Simulation summary

| compound | symmetry | case | theory | remark | E_vac − E_CBM [eV] |
|---|---|---|---|---|---|
| Ba₂GeP₂(111̄) | P2₁/c, monoclinic | P termination above Ba, from the bulk band edges | hybrid DFT (HSE06) | - | 2.17 |
| TaRuAs (tantalum ruthenium arsenide) | F4̄3m, cubic | (100) facet, a half-occupied layer of Ru termination above TaAs, from the bulk band edges | DFT (r2SCAN) | - | 3.45 |
| Zn₂V₂O₇ (zinc vanadium oxide) | P1̄, triclinic | (011̄) facet, O termination above 2 O, from the bulk band edges | DFT (r2SCAN) | - | 4.98 |
| La₃CuO₂S₃(101) | Pnma, orthorhombic | S termination above La and S, from the bulk band edges | hybrid DFT (HSE06) | - | 3.10 |
| calcite CaCO₃(0001) | - | a half-occupied layer of Ca termination above CO₃, from the bulk band edges | DFT (r2SCAN) | - | 0.03 |
| CaSeO₄(110) | Cmce, orthorhombic | O termination above O and CaSe, from the bulk band edges | hybrid DFT (HSE06) | - | 3.33 |
| CuC₂N₃(100) | Cmcm, orthorhombic | CuC₂N₃ termination above CuC₂N₃, from the bulk band edges | hybrid DFT (HSE06) | - | 3.11 |
| Ca₂Fe₃O₈ (calcium iron oxide) | P1̄, triclinic | (010) facet, O termination above O and Fe, from the bulk band edges | hybrid DFT (HSE06) | - | 4.43 |
| InSiSe₃(101̄3) | P3̄1m, trigonal | Se termination above Se, a half-occupied layer of Si, Se, In, Se and Se, from the bulk band edges | hybrid DFT (HSE06) | - | 4.68 |
| C₉H₁₁ClCuN₆(100) | Pmn2₁, orthorhombic | H termination above H and N, from the bulk band edges | hybrid DFT (HSE06) | - | 2.09 |
| Na₂Ga₂GeSe₆(100) | Fdd2, orthorhombic | Se termination above Ge, from the bulk band edges | hybrid DFT (HSE06) | - | 4.08 |
| Ag2GaAlS4 | I-4 | (101) surface, ending in Ag over S, Ag, S and Al, from the bulk band edges | hybrid DFT (HSE06) | - | 3.73 |
| MnSn₄Te₅ (manganese tin telluride) | I4, tetragonal | (100) facet, Te termination above Sn, from the bulk band edges | hybrid DFT (HSE06) | - | 3.80 |
| Sr₃MnSn₂O₉ (strontium manganese tin oxide) | P3̄m1, trigonal | (101̄2) facet, a half-occupied layer of O termination above Sr₃MnSn₂O₃, from the bulk band edges | hybrid DFT (HSE06) | - | 4.90 |
| intermetallic Ti₂Pt₂GaBi(112) | I4̄2d, tetragonal | a half-occupied layer of Ti termination above GaBi, from the bulk band edges | hybrid DFT (HSE06) | - | 3.11 |
| C12H16CuN4O4 | P21/c | (010) surface, ending in half a plane of H over H, H, H, O, CO, C, C2H3, C, N, CuC2H2N2, N, C, C2H3, C, CO, O, H, H, H, 2 H and H, from the bulk band edges | r2SCAN+rVV10 | - | 3.27 |
| BiO₂ (bismuth oxide) | C2/c, monoclinic | (201̄) facet, a half-occupied layer of Bi termination above 2 O, from the bulk band edges | hybrid DFT (HSE06) | - | 4.22 |
| RbSn₂Br₅ (rubidium tin bromide) | I4/mcm, tetragonal | (102) facet, Sn termination above Br, from the bulk band edges | r2SCAN+rVV10 | - | 3.49 |
| La₄Cu₃MoO₁₂ (lanthanum copper molybdenum oxide) | P2₁/m, monoclinic | (011) facet, O termination above 2 O and La₂MoO, from the bulk band edges | hybrid DFT (HSE06) | - | 4.04 |
| PtSi₃P₂(203̄) | P1, triclinic | PtSi₂P termination above SiP, from the bulk band edges | hybrid DFT (HSE06) | - | 4.28 |
| Cu₂MgSiSe₂S₂(113) | Fmm2, orthorhombic | Cu termination above S, from the bulk band edges | DFT (r2SCAN) | - | 3.52 |
| PbSn₃Te₄ (lead tin telluride) | Cmmm, orthorhombic | (201) facet, PbSn₃Te₄ termination above PbSn₃Te₄, from the bulk band edges | hybrid DFT (HSE06) | - | 3.71 |
| TlF (thallium fluoride) | Pbcm, orthorhombic | (201) facet, Tl termination above F, from the bulk band edges | r2SCAN+rVV10 | - | 2.84 |
| α-Y₂Si₂O₇(010) | - | O (out of 3 O) termination above O, 2 O (out of 3 O) and Si, from the bulk band edges | hybrid DFT (HSE06) | - | 1.85 |
| Bi₃ScS₆ (bismuth scandium sulfide) | R3̄, rhombohedral | (112̄0) facet, Bi termination above S, from the bulk band edges | r2SCAN+rVV10 | - | 3.67 |
| CuAu-I ordered InGaAs2 | P-4m2 | (100) surface, ending in GaAs over InAs, from the bulk band edges | hybrid DFT (HSE06) | - | 4.57 |
| La₂N₂Se(101) | C2/c, monoclinic | La termination above N₂Se, from the bulk band edges | hybrid DFT (HSE06) | - | 1.45 |
| half-Heusler DyPtSb(311) | - | a half-occupied layer of Pt termination above Sb, from the bulk band edges | DFT (r2SCAN) | 4f levels left out | 3.89 |
| Cu2CdSnTe3Se | Cm | (001) surface, ending in half a plane of Cu over TeSe, from the bulk band edges | r2SCAN+rVV10 | - | 4.73 |
| orthorhombic YInO₃(121) | - | O termination above 2 O, from the bulk band edges | hybrid DFT (HSE06) | - | 3.09 |
| Tb₂CuGe₄O₁₂(010) | P1̄, triclinic | O termination above Ge, O and O, from the bulk band edges | hybrid DFT (HSE06) | 4f levels left out | 4.39 |
| orthorhombic Sr₂Si(101) | Pnma, orthorhombic | Sr termination above SrSi, from the bulk band edges | DFT (r2SCAN) | - | 1.77 |